Q: What does DFT (LDA) give for a free-standing 2D crystal of Te$_{2}$As$_{2}$Se?
A: The VBM depth below vacuum is 5.0 eV.

Task: estimate the HISS result for the (010) surface of Cs2LiSb (Cmcm) (8.7 Å film).
Answer: VBM depth below vacuum 1.7 eV

Q: What does TPSS give for the (101) surface of Ra2TeH2 (I4/mmm) (4.2 Å film)?
A: The VBM depth below vacuum is 3.2 eV.

Task: estimate the HISS result for a free-standing 2D crystal of ordered In$_{0.5}$Ga$_{0.5}$Te (No. 164) (2 layers).
Answer: VBM depth below vacuum 5.6 eV

Q: What does DFT (LDA) give for the (110) surface of KO (Cmce) (7.2 Å film)?
A: The VBM depth below vacuum is 2.4 eV.

Q: What does SCAN+rVV10 give for the (100) face of KAuTe$_{2}$ (No. 127) (4.0 Å film)?
A: The VBM depth below vacuum is 5.1 eV.

Q: What does DFT-PBEsol give for the (11-20) surface of RbY2TlS4 (P-6m2) (8.0 Å film)?
A: The VBM depth below vacuum is 4.5 eV.

Q: What does DFT (LDA) give for the (010) surface of Hg2Zn3Te5 (Cm) (4.4 Å film)?
A: The VBM depth below vacuum is 5.4 eV.

Q: What does DFT-PBEsol give for a (100) film of GdVO4 (about 7 Å thick, with Se for the outermost O)?
A: The VBM depth below vacuum is 5.6 eV.

Task: estimate the r²SCAN-L result for a sheet of NbSe2IBr (P-1) (4 layers).
Answer: VBM depth below vacuum 5.2 eV

Task: estimate the DFT-HSE06 result for a neutral Sr vacancy in a sheet of Sr$_{2}$CaI$_{6}$ (45-atom cell).
Answer: VBM depth below vacuum 6.9 eV

Q: What does HSE12s give for a free-standing 2D crystal of ZrSnS$_{4}$ (No. 31) (1 layer)?
A: The VBM depth below vacuum is 7.4 eV.